First-principles data

| Formula | Case | Theory | Remark | Result |
|---|---|---|---|---|
| Al2O3 (amorphous, 7.2 surface OH per nm²) | Cl atom (in Cl2HSi; bonded to Si; one of 2 alike) of reacted SiHCl3 (split into Cl2H2OSi (with OH from the slab, with no bond to the surface) and Cl (on Al)), surface coverage 0.90 nm⁻² | PBEsol ΔSCF on r2SCAN+rVV10 geometries | its lab check passed, but had no case like this; one small patch, and a learned potential made the glass; the surface is metastable, as it has a lower form; other products may be lower | binding energy Eb of the chlorine 2p3/2 level with respect to the vacuum level of the surface without adsorbates (calibrated to one measured line) 205.12 eV |
| Mo(110) with half a monolayer of O adsorbed at three-fold hollows in a (2×1) pattern | Cl atom (in Cl3MoO; bonded to Mo) of reacted MoOCl4 (split into Cl3MoO (on Mo and O) and Cl (on Mo)), surface coverage 0.89 nm⁻² | RPBE ΔSCF on r2SCAN+rVV10 geometries | its lab check passed, but had no case like this; other products may be lower | Cl 2p3/2 core-level binding energy (CLBE, Fermi-level reference, aligned to one measured peak) 197.44 eV |
| bare Rh(111) | Cl atom (bonded to 3 Rh of the surface) of reacted SiMeCl3 (split into CH3Cl2Si (on Rh) and Cl (on Rh)), coverage 1.01 per nm² | PBEsol ΔSCF on r2SCAN+rVV10 geometries | its lab check passed, but had no case like this; other products may be lower | Cl 2p3/2 core-level binding energy (CLBE, Fermi-level reference, aligned to one measured peak) 198.77 eV |
| TiN(100) (clean surface) | Cl atom (in Cl3Hf; bonded to Hf, and to Ti of the surface; one of 3 alike) of the adsorbed product of the step HfCl4 → HfCl3* + Cl*, surface coverage 0.86 nm⁻² | r2SCAN ΔSCF on r2SCAN+rVV10 geometries | its lab check passed, but had no case like this; the program warned about the relaxation's electronic state; the product may have lower forms | Cl 2p3/2 core-level binding energy (CLBE, Fermi-level reference, aligned to one measured peak) 199.88 eV |
| α-cristobalite SiO2(101) slab with 4.9 Si-bound CH3 per nm² of surface | Cl atom (bonded to C of the surface) of reacted Cl2 (split into CH3Cl (with CH3 from the slab, with no bond to the surface) and Cl (on Si)), surface coverage 0.61 nm⁻² | PBEsol ΔSCF on r2SCAN+rVV10 geometries | its lab check passed, but had no case like this; other products may be lower | binding energy Eb of the chlorine 2p3/2 level with respect to the vacuum level of the surface without adsorbates (calibrated to one measured line) 205.13 eV |
| bare Cu(111) | Cl atom (bonded to Hf, and to Cu of the surface; one of 3 alike) of intact adsorbed HfCl4, coverage 1.14 per nm² | RPBE ΔSCF on r2SCAN+rVV10 geometries | its lab check passed, but had no case like this | Cl 2p3/2 core-level binding energy (CLBE, Fermi-level reference, aligned to one measured peak) 198.54 eV |
| bare Si(100), with buckled dimers (p(2×2)) | Cl atom (bonded to Si of the surface) of reacted ClF3 (split into Cl (on Si) and 3 × F (on Si)), coverage 0.85 per nm² | r2SCAN ΔSCF on r2SCAN+rVV10 geometries | other products may be lower | binding energy Eb of the chlorine 2p3/2 level with respect to the vacuum level of the surface without adsorbates (calibrated to one measured line) 203.96 eV |
| NiAl(110) (clean surface) | Cl atom (in Cl3Ge; bonded to Ge, and to Al of the surface; one of 2 alike) of reacted GeCl4 (split into Cl3Ge (on Al and Ni) and Cl (on Al and Ni)), surface coverage 1.08 nm⁻² | PBEsol ΔSCF on r2SCAN+rVV10 geometries | its lab check passed, but had no case like this; other products may be lower | Cl 2p3/2 core-level binding energy (CLBE, Fermi-level reference, aligned to one measured peak) 198.73 eV |
| pristine iridium (111) substrate | Cl atom (in Cl2In; bonded to In, and to Ir of the surface) of reacted InCl3 (split into Cl2In (on Ir) and Cl (on Ir)), surface coverage 0.98 nm⁻² | PBEsol ΔSCF on r2SCAN+rVV10 geometries | its lab check passed, but had no case like this; other products may be lower | Cl 2p3/2 core-level binding energy (CLBE, Fermi-level reference, aligned to one measured peak) 197.80 eV |
| Ru(0001), with a quarter layer of O in hcp hollows (2×2) | Cl atom (bonded to 3 Ru of the surface) of reacted WOCl4 (split into Cl3OW (on O and Ru) and Cl (on Ru)), coverage 0.99 per nm² | RPBE ΔSCF on r2SCAN+rVV10 geometries | its lab check passed, but had no case like this; other products may be lower | Cl 2p3/2 core-level binding energy (CLBE, Fermi-level reference, aligned to one measured peak) 198.51 eV |
| pristine tungsten (110) substrate | Cl atom (in Cl2Ti; bonded to Ti, and to W of the surface; one of 2 alike) of reacted TiCl4 (split into Cl2Ti (on W) and 2 × Cl (on W)), surface coverage 0.88 nm⁻² | r2SCAN ΔSCF on r2SCAN+rVV10 geometries | its lab check passed, but had no case like this; other products may be lower | Cl 2p3/2 core-level binding energy (CLBE, Fermi-level reference, aligned to one measured peak) 198.97 eV |
| bare monoclinic HfO2(-111) | Cl atom (in Cl3Si; bonded to Si) of reacted SiCl4 (split into Cl3Si (on Hf and O) and Cl (on Hf)), coverage 0.76 per nm² | HSE06 ΔSCF on r2SCAN+rVV10 geometries | its lab check passed, but had no case like this; other products may be lower | binding energy Eb of the chlorine 2p3/2 level with respect to the vacuum level of the surface without adsorbates (calibrated to one measured line) 205.87 eV |
| pristine NiSi(010) in the Pnma setting with b as the smallest lattice parameter | Cl atom (bonded to Si of the surface; one of 2 alike) of reacted WCl6 (split into Cl4W (on Ni and Si) and 2 × Cl (on Si)), surface coverage 0.89 nm⁻² | PBEsol ΔSCF on r2SCAN+rVV10 geometries | its lab check passed, but had no case like this; the thin slab distorts; the surface is metastable, as it has a lower form; other products may be lower | Cl 2p3/2 core-level binding energy (CLBE, Fermi-level reference, aligned to one measured peak) 198.56 eV |
| RuAl(110) (clean surface) | Cl atom (bonded to Al and 2 Ru of the surface; one of 3 alike) of reacted Si2Cl6 (split into Cl3Si2 (on Ru) and 3 × Cl (on Al and Ru)), surface coverage 1.00 nm⁻² | PBEsol ΔSCF on r2SCAN+rVV10 geometries | its lab check passed, but had no case like this; other products may be lower | Cl 2p3/2 core-level binding energy (CLBE, Fermi-level reference, aligned to one measured peak) 199.10 eV |
| Si-terminated bare CoSi2(111) surface (outermost trilayer Si-Co-Si) | Cl atom (bonded to Ti; Cl-Ti 2.22 Å) of intact adsorbed TiCl4, surface coverage 0.91 nm⁻² | RPBE ΔSCF on r2SCAN+rVV10 geometries | its lab check passed, but had no case like this; at best metastable, as a reacted form is lower | Cl 2p3/2 core-level binding energy (CLBE, Fermi-level reference, aligned to one measured peak) 198.20 eV |
| Ge(100)-(2×1) slab with one OH at the same end of every dimer in a row and one H at the opposite end | Cl atom (in ClMoO2; bonded to Mo) of the adsorbed product of the step O-H* + MoO2Cl2 → O-MoO2Cl* + HCl, surface coverage 0.78 nm⁻² | PBEsol ΔSCF on r2SCAN+rVV10 geometries | its lab check passed, but had no case like this; the product may have lower forms; less sure, as electrons probably drifted into a level that the hole pulls down | binding energy Eb of the chlorine 2p3/2 level with respect to the vacuum level of the surface without adsorbates (calibrated to one measured line) 203.77 eV |